First-principles data

formula  space group  case  functional  result
Zr6AgIn  Pm-3  -  r2SCAN  near-Fermi-level density of states (DOS, window half-width ≈ 0.4 eV) 0.926 states/eV per atom
BaNiGe  Pnma, orthorhombic  Ge-site Si (Si_Ge), 1 of 8 replaced  r2SCAN  lattice parameter a 6.013 Å; b 4.168 Å; lattice parameter c 12.04 Å; mean dopant–neighbour distance over the 3 closest atoms 2.236 Å; relative change in volume per atom -0.313 %